We ran PBE on hexagonal LaRu3GeSi (space group P6_3/mmc, #194) (remark: doubtful: it includes the strain energy of another functional's geometry) and found that its energy relative to the P-6c2 order is 6.780 meV/atom.

When monoclinic W3Ge2Si4 (space group Cm, #8) (8 GPa) is calculated with PBEsol, the density of states within about 0.2 eV of the Fermi level is 0.107 states/eV per atom.

When MgZn3O4 (space group P3m1) (-2% biaxial strain in the (0001) plane) is calculated with r2SCAN, the strain normal to the (0001) plane is 1.994 %.

When trigonal Cd6S3Se2Te (space group P31m, #157) (uniaxial strain ε = +3% along [1-100]) is calculated with WC, the calculated band gap is 0.3 eV.

We ran HSE06@PBE on monoclinic W3MoS4Se4 (space group Pm, #6) (uniaxial [010] strain of +1.5%, laterally clamped) and found that its calculated band gap is 1.2 eV.

When orthorhombic Sr2TiPbO6 (space group Amm2, #38) (9 GPa) is calculated with PBE, the mean electron mass is 0.46 electron masses.

When hexagonal Tl3I2Br (space group P-6m2, #187) is calculated with PBE (remark: without LO-TO splitting), the top optical phonon is 91 cm⁻¹.

When Zn2Ge2AsP3 (space group C2) (at 4.5 GPa) is calculated with PBEsol, the mean electron mass is 0.36 electron masses.

When HfMoSi (space group Pnma) (+4.5% biaxial strain in the (001) plane) is calculated with PBE (remark: doubtful: the average over energy may be far from the value at the Fermi level itself, and can even change the other way), the density of states within about 0.4 eV of the Fermi level is 0.462 states/eV per atom.

We ran PBEsol on hexagonal SiO2 (space group P6_422, #181) (uniaxial strain ε = -1.5% along [1-100]) and found that its lattice constant a is 5.031 Å, its lattice constant c is 5.610 Å, its density is 2.413 g/cm³, its mean distance to the nearest neighbour is 1.615 Å, its shortest distance from Si to its first shell of neighbours is 1.614 Å and its longest distance from Si to its first shell of neighbours is 1.617 Å. Experiment gives unstrained SiO2 (β-quartz, P6222) a density of 2.53 g/cm³. Experiment gives unstrained SiO2 (β-quartz, P6422) a = 5, c = 5.46 Å.

We ran GLLB-SC on tetragonal Ge2Si (space group I-4m2, #119) (-2% (110) biaxial strain) and found that its mean electron mass is 0.27 electron masses.

When a 2D sheet of TaWS2Se2 is calculated with PBEsol, the lattice constant a is 3.294 Å, the lattice constant b is 5.721 Å, the mean distance to the nearest neighbour is 2.456 Å, the height between the outermost atoms is 3.236 Å, the shortest distance from Se to its first shell of neighbours is 2.537 Å and the longest distance from Se to its first shell of neighbours is 2.584 Å.